Calculated properties

[EDIP (force field)] 39R-SiC (R3m), +3% biaxial strain in the (11-20) plane, other dimensions held: strain energy per atom = 31.97 meV per atom, mean in-plane stress σ∥ (positive = tensile) = 15.88 GPa
[MACE-MPA-0 (machine-learned potential)] B2TaNbO8 (I-4m2), -1% uniaxial strain along [110]: average volume per atom = 9.1 Å³ per atom